Computed values

Task: estimate the LDA+U result for Fe substituting for V in UV2O6 (P-31m) (1 in 6).
Answer: net spin magnetization integrated over the cell 13.9 Bohr magnetons and maximum local spin moment 3.414 Bohr magnetons

Task: estimate the HSE06 result for a slab model of the (010) surface of yttrium silicide (Y₃Si) (about 14 Å thick).
Answer: computed band gap Eg 0.00 eV

Q: What does PET-OMat-S (machine-learned potential) give for Sc₅RhAu₄ intermetallic (P4/mmm, No. 123)?
A: The heat of formation is -0.85 eV per atom.

Q: What does PBEsol give for a slab model of the (10-10) surface of Ti₃Pd₃Ge₂Si (about 11 Å thick (on the ordered crystal's own axes), with Pt for the outermost Ge)?
A: The net magnetic moment μ is 0.05 μB per atom.

Q: What does vdW-DF-cx give for a sheet of ScPoBr (Pmmn) (2 layers)?
A: The electron affinity (EA) is 4.54 eV.

Q: What does r²SCAN give for a (11-20)-oriented surface of AgAl₆ intermetallic (R-3m, No. 166) (4.3 Å film)?
A: The ⟨dNN⟩ is 2.772 Å, the z_max − z_min of the slab's atomic positions is 2.924 Å and the shortest interatomic distance is 2.760 Å.

Q: What does PBEsol give for a bromine dopant on a chlorine site (Br_Cl) in rubidium hexachlorotechnetate(IV) (Fm-3m, No. 225) (1 in 24)?
A: The average DOS within approximately ±0.4 eV of the Fermi level is 0.842 states/eV per atom.

Task: estimate the r²SCAN result for a neutral niobium-site vacancy (V_Nb) in barium manganese niobate (P-3m1, No. 164) (30-atom cell).
Answer: computed widest DOS gap near the Fermi level EF 1.865 eV and computed E_gap (HOMO-LUMO) 0.000 eV

Q: What does SOGGA give for a calcium dopant on a magnesium site (Ca_Mg) (next to 10 Mg and 2 Ni) in Mg₅Ni intermetallic (P-62m, No. 189) (1 in 30)?
A: The average DOS within approximately ±0.4 eV of the Fermi level is 0.447 states/eV per atom.

Task: estimate the N12 result for the (001) surface of Ca2NF (Fd-3m) (4.9 Å film) (remark: doubtful: it includes the strain energy of another functional's geometry).
Answer: γ_surf 0.57 J/m²

Q: What does r²SCAN give for a slab model of the (110) surface of Nb₈Mo intermetallic (about 14 Å thick, with Ti for the outermost Nb) (remark: doubtful)?
A: The work function φ is 3.92 eV.

Q: What does r2SCAN50 give for Ca₂Bi₂O₄IBr (Pm, No. 6)?
A: The computed band gap Eg is 6.63 eV.